compound, symmetry, system, theory, remark, result
tetragonal Al₂Au₂Sr(100) surface, I4/mmm, 6.5 Å film, DFT (PBEsol), -, DOS within ~0.2 eV of EF 0.509 states/eV per atom
orthorhombic CuAgCdMg, F222, -, DFT-LDA, -, DOS within ~0.4 eV of EF 0.276 states/eV per atom
Pd4AuIn, C2/m, "(010) surface, 5.9 Å film", DFT (PBEsol), -, theoretical Eg 0.00 eV
CaPd2Sn, Pmmn, "(010) surface, 10.2 Å film", r2SCAN meta-GGA, -, DOS within ~0.2 eV of EF 0.431 states/eV per atom
Zr2AlSi2, C2/c, -, r2SCAN meta-GGA, -, closest atom–atom distance 2.399 angstrom
TaNb3N4, Imm2, "Bi substituting for Nb (site 1 of 2), 8.33% Bi", r2SCAN meta-GGA, -, DOS within ~0.4 eV of EF 0.134 states/eV per atom
BaSb, P-62m, "neutral Ba vacancy (site 2 of 2), 36-atom cell", DFT (PBEsol), doubtful, total magnetic moment per cell 0.268 μ_B; largest on-site spin moment 0.069 μ_B
monoclinic ordered Zr₀.₅Ti₀.₅Ni₂Si₆, C2/m, -, r2SCAN meta-GGA, -, ρ_calc 4.551 g/cc; mean nearest-neighbour (NN) spacing 2.390 angstrom; a-axis length 7.551 angstrom; cell parameter along the b axis 10.69 angstrom; lattice parameter c 7.361 angstrom; lattice angle β of the conventional cell 119.2 °
monoclinic AgCa₅(010) surface, C2/m, 7.7 Å film, r2SCAN meta-GGA, -, mean nearest-neighbour (NN) spacing 3.206 angstrom; z_max − z_min of the slab's atomic positions 6.123 angstrom; closest atom–atom distance 3.014 angstrom
monoclinic HfCs₂Cl₄Br₂, C2/m, -, r2SCAN meta-GGA, doubtful, average electron effective mass 2.15 m_e
Nb2Mn3Pt, R-3m, "neutral Mn-on-Pt antisite, 24-atom cell, from the pure elements", PET-OMat-S (machine-learned potential), -, formation enthalpy 0.85 eV
monoclinic In₃Se₂S₂, C2/m, -, r2SCAN meta-GGA, -, DOS within ~0.2 eV of EF 0.184 states/eV per atom